Computed values

| compound | system | functional | remark | Marcus-theory energy barrier to electron capture, initial charge +1 [eV] |
|---|---|---|---|---|
| 4H-SiC | V_C-F_C associate, on two quasi-cubic C lattice sites, total spin moment 0 μB in the +1 charge state and 1 μB in the 0 charge state, a metastable rather than ground state in the +1 charge state | HISS | other motions may carry the capture; the carrier moves to other atoms on the way, and a lower barrier may exist; one vibration describes it poorly; such barriers missed their lab check, and real ones can be far lower | 0.12 |